First-principles data

Crystal; Symmetry; Method; Result
CClN; R3m; r2SCAN+D3(BJ); electron band mass 1.04 m_e
NbSn2Se3S3; R3; r2SCAN+D3(BJ); cell volume per atom 24.3 Å^3/atom